Simulation summary

Formula; Symmetry; Functional; Calculated band gap [eV]
C6H10N18O2; No. 2; HSE06 hybrid DFT; 3.98
K2BH4; No. 11; HSE06 hybrid DFT; 0.00
AlCr3O6; No. 164; HSE06 hybrid DFT; 2.74
Ba2SrB18; P4/mmm; HSE06 hybrid DFT; 0.38
BeGa2S4; No. 82; r2SCAN meta-GGA; 3.26
La2O2(SeO4); No. 15; GW (G0W0@r²SCAN); 5.95
Ta2V3Mo; No. 166; r2SCAN meta-GGA; 0.00
CsAgPuS3; No. 63; r²SCAN+rVV10; 0.31
YCuOS; P4/nmm; HSE06 hybrid DFT; 2.72
YScSi2O7; No. 5; HSE06 hybrid DFT; 6.68
Cu2TcBr6; No. 148; HSE06 hybrid DFT; 1.63
C7H5KOS; No. 15; HSE06 hybrid DFT; 3.49
BaLa5Zn4; No. 123; r2SCAN meta-GGA; 0.00
Sr6YRh(BO3)6; No. 148; GW (G0W0@r²SCAN); 4.90
CsTl2PaBr8; No. 10; HSE06 hybrid DFT; 2.17
Sc4Cu3Ga; No. 166; r2SCAN meta-GGA; 0.00
Ba2FeAs2O6; No. 12; r²SCAN+U; 2.53
BaNi3Au2; No. 191; HSE06 hybrid DFT; 0.00
KMgMoF6; No. 74; HSE06 hybrid DFT; 3.76
Cu2MnTi3(PO4)6; No. 1; HSE06 hybrid DFT; 0.00
Ca2CeMoO6; No. 14; HSE06 hybrid DFT; 1.30
CrSnO4; No. 14; HSE06 hybrid DFT; 1.71
Ca2CuTaO6; P21/m; HSE06 hybrid DFT; 1.02
Na3Mn3USe8; No. 166; r2SCAN meta-GGA; 0.00